DFT results

Q: What does GGA-PBE give for iodine replacing sulfur in Y<sub>4</sub>P<sub>2</sub>S<sub>3</sub> [P-6m2, hexagonal] (1 out of 9)?
A: The calculated gap between filled and empty levels is 0.000 eV.